crystal	symmetry	theory	shear modulus (Hill average) [GPa]	Young's modulus (Hill average) [GPa]	energy of mixing from CdTe and CdS in the F-43m structure [meV/atom]	Poisson's ratio (Hill average)	longitudinal speed of sound in a polycrystal [km/s]	transverse speed of sound in a polycrystal [km/s]
ordered CdTe0.75S0.25	P-43m	DFT-PBE	13.57	36.47	26.12	0.344	3.260	1.591